Calculated properties

## an O vacancy holding one H in amorphous InGaZnO4 (cooled at 270 K/ps), Fermi level at the conduction band minimum, against ½O2 and ½H2
r²SCAN results
remark: a learned potential made the glass; not checked against measurements
standard deviation over sites of the formation energy (charge +1): 0.37 eV